Simulation summary

At the r2SCAN meta-GGA level, white tin (tin) shows a ρ of 7.15 g/cm³, an E_compound − E_competing phases of 126 meV atom⁻¹, a cohesive energy (E_coh) of 3.13 eV/atom and an electronic density of states at the Fermi level N(E_F) of 0.44 per eV per atom. In experiments on Sn (I41/amd), the density is 7.3 g/cm³ (white tin, 293 K) and the cohesive energy is 3.12 eV per atom (0 K).